With CCSD(T)//ωB97X-D3(BJ), we obtain for the gas-phase dissociative electron attachment e⁻ + MoCl2(OEt) → MoCl(OEt)⁻ + Cl (remark: not checked against measurements) a thermochemical threshold energy at 0 K of 2.71 eV.
With PBE0-D3(BJ)//ωB97X-D3(BJ), we obtain for the gas-phase dissociative ionization e⁻ + SnH3(iPr) → SnH3⁺ + iPr + 2 e⁻ (remark: not checked against measurements) a thermochemical threshold energy at 0 K of 10.07 eV.
Calculations on the gas-phase dissociative electron attachment e⁻ + TiCp(OH)3 → TiCp(OH)2⁻ + OH with B2GP-PLYP-D3(BJ)//ωB97X-D3(BJ) (remark: not checked against measurements; a ground state's spin is unsure) yield a thermochemical threshold energy at 0 K of 4.20 eV.
With ωB97M-V//ωB97X-D3(BJ), we obtain for the gas-phase ion-pair dissociation e⁻ + ReOCl<sub>2</sub> → ReOCl⁺ + Cl⁻ + e⁻ (remark: not checked against measurements) a thermochemical threshold energy at 0 K of 9.82 eV.
With CCSD(T)//ωB97X-D3(BJ), we obtain for the gas-phase dissociative electron attachment e⁻ + tBu → CMe2⁻ + CH3 (parent molecule: tert-butyl radical) (remark: not checked against measurements) a thermochemical threshold energy at 0 K of 3.67 eV.
With PBE0-D3(BJ)//ωB97X-D3(BJ), we obtain for the gas-phase dissociative electron attachment e⁻ + BCl2(StBu) → BCl(StBu)⁻ + Cl (remark: not checked against measurements) a thermochemical threshold energy at 0 K of 3.98 eV.
With PBE0-D3(BJ)//ωB97X-D3(BJ), we obtain for the gas-phase dissociative ionization e⁻ + MnBr(CO)2 → MnBr(CO) + CO⁺ + 2 e⁻ (remark: not checked against measurements) a thermochemical threshold energy at 0 K of 14.72 eV.
Calculations on the gas-phase dissociative electron attachment e⁻ + SnMe2(NH2) → SnMe2 + NH2⁻ with CCSD(T)//ωB97X-D3(BJ) (remark: not checked against measurements) yield a thermochemical threshold energy at 0 K of 1.36 eV.
Calculations on the reaction Fe(PF<sub>3</sub>)(g) + e⁻ → Fe(g) + PF<sub>3</sub>⁺(g) + 2e⁻ with ωB97M-V//ωB97X-D3(BJ) (remark: not checked against measurements; a ground state's spin is unsure) yield a thermochemical threshold energy at 0 K of 11.17 eV.
With B2GP-PLYP-D3(BJ)//ωB97X-D3(BJ), we obtain for the gas-phase dissociative ionization e⁻ + SiEtF3 → SiEtF2 + F⁺ + 2 e⁻ (remark: not checked against measurements) a thermochemical threshold energy at 0 K of 24.34 eV.
With ωB97M-V//ωB97X-D3(BJ), we obtain for the gas-phase dissociative ionization e⁻ + MoCl2(NMe2) → MoCl(NMe2) + Cl⁺ + 2 e⁻ (remark: not checked against measurements) a thermochemical threshold energy at 0 K of 17.32 eV.
With CCSD(T)//ωB97X-D3(BJ), we obtain for the La(SH)<sub>2</sub>⁺ + SH⁻ channel in the electron-impact ion-pair dissociation of gas-phase La(SH)<sub>3</sub> (remark: not checked against measurements) a thermochemical threshold energy at 0 K of 7.43 eV.